PBEsol run on orthorhombic Fe₂Pd₃Pt₂Ni (Amm2), -4.5% strain applied along the [010] axis (remark: doubtful) finished: E_strained − E_unstrained = 27.69 meV per atom
r²SCAN run on tetragonal CuSnSb₂ (I-42d), biaxial ε_∥ = +0.75%, (001) plane finished: mean atomic volume = 29.7 Å3/atom
rVV10 run on monoclinic ordered HfSSe₀.₅Te₀.₅ (Cm), Cm ordering, 50% unlike pairs (remark: doubtful: a label or description may not fit the structure that was computed) finished: relative energy taking the Pm atomic ordering with 60% unlike-species pairs as zero = -7.928 meV per atom
r²SCAN run on orthorhombic HfNb₆C₂N₅ (Imm2) finished: ΔE_f = -1.11 eV atom⁻¹
r2SCAN+rVV10+SOC run on trigonal Cd₃HfRh₈ (P3m1) finished: ΔE_f = -0.23 eV atom⁻¹
HSE06 run on K3ScF6 (I4/m) finished: mean atomic volume = 17.7 Å3/atom
PBEsol run on tetragonal VAu₃ (I4/mmm) (remark: not the ground state) finished: bulk elastic modulus = 167 GPa
r2SCAN+rVV10 run on monoclinic ZrCo₃Ge₂Si₂ (Pm) finished: mean atomic volume = 13.5 Å3/atom
MACE-MPA-0 (machine-learned potential) run on orthorhombic LaGaO₃ (Imma) finished: Voigt–Reuss–Hill shear modulus = 67.50 GPa, VRH-averaged elastic modulus E = 178.7 GPa, Poisson's ratio from the Hill-averaged bulk and shear moduli = 0.323, polycrystalline longitudinal elastic wave velocity v_l = 6.070 km s⁻¹, v_t (polycrystal) = 3.101 km s⁻¹, Debye temperature from elastic constants = 450.1 K
MACE-MPA-0 (machine-learned potential) run on cubic WMnFeAl (F-43m) finished: Voigt–Reuss–Hill shear modulus = 86.78 GPa, VRH-averaged elastic modulus E = 229.8 GPa, C11 = 300.2 GPa, C12 = 176.6 GPa, C44 = 109.0 GPa, Poisson's ratio from the Hill-averaged bulk and shear moduli = 0.324
r²SCAN run on triclinic Cu₂ZnSiSSe₃ (P1) finished: mass density = 5.010 g cm⁻³, mean nearest-neighbour distance = 2.267 Å, lattice parameter a = 5.481 Å, cell parameter along the b axis = 5.489 Å, unit-cell edge length c = 6.612 Å, average Si-site bond length (4 nearest neighbors) = 2.268 Å
MACE-MPA-0 (machine-learned potential) run on orthorhombic Co₅SnAs₂ (Immm) (remark: without LO-TO splitting) finished: highest-frequency Γ mode without LO–TO splitting = 271 cm⁻¹
r2SCAN+rVV10 run on Hf6WSi (Pm-3) (remark: doubtful: it includes the strain energy of another functional's geometry) finished: ΔE_f = 0.00 eV atom⁻¹
HSE06 run on monoclinic RbCrI₃ (C2/m), ferromagnetic order finished: maximum local spin moment = 3.745 μ_B
HSE06 run on rhombohedral MgMoN₂ (R-3m) finished: calculated electronic band gap = 0.00 eV
LDA run on tetragonal TaRhCo₂ (P4/mmm), biaxial ε_∥ = -1%, (100) plane finished: electronic DOS in a window of about ±0.2 eV centered on the Fermi energy = 0.880 states/eV per atom, mean carrier speed at the Fermi energy = 3.056 10⁵ m/s